1. magnesium mercury selenide (MgHg2Se3) (#8): N12 calculated band-gap energy 0.18 eV